Computed values

SOGGA gives ZrNi$_2$Cu$_3$ (P6/mmm) a c-axis resistivity–mean free path product of 7.635 10⁻¹⁶ Ω m².
DFT-PBEsol predicts that SrLaAl$_2$Si$_2$ (P$\bar{3}$m1) has a c-axis resistivity–mean free path product of 32.58 10⁻¹⁶ Ω m², a polycrystalline Poisson's ratio ν (Hill average) of 0.200, a longitudinal wave velocity of the polycrystalline aggregate of 5.768 km/s, a transverse acoustic velocity v$_T$ in polycrystalline form of 3.533 km/s and an elastic-constant Debye temperature T$_D$ of 407.4 K.
DFT (r2SCAN) gives Sr$_2$PtAuN (P4/mmm) a c-axis resistivity–mean free path product of 9.260 10⁻¹⁶ Ω m².
DFT-PBEsol gives CdZnGaAl$_2$ (I4mm) a c-axis resistivity–mean free path product of 26.17 10⁻¹⁶ Ω m².
DFT-PBEsol gives SrCuZnGa$_2$ (I$\bar{4}$m2) a c-axis resistivity–mean free path product of 11.56 10⁻¹⁶ Ω m².
DFT (r2SCAN) gives Nb$_3$IrPt$_2$ (P4/mmm) a c-axis resistivity–mean free path product of 15.34 10⁻¹⁶ Ω m².
DFT-PBEsol gives BaAlAu$_2$Zn (I$\bar{4}$m2) (using the BaMgAu$_2$Zn cell parameters) a c-axis resistivity–mean free path product of 23.37 10⁻¹⁶ Ω m².
DFT-PBEsol gives Ti2O (P42/mnm) a c-axis resistivity–mean free path product of 10.63 10⁻¹⁶ Ω m².